Simulation summary

## L11 NiCu
DFT-r2SCAN results
elastic shear modulus: 81 GPa
Young modulus: 213 GPa
experiment: Cu0.5Ni0.5 (alloy, Fm-3m): Young's modulus = 200 GPa (film, homogeneous annealed foil, (111) texture, in-plane, microtensile test)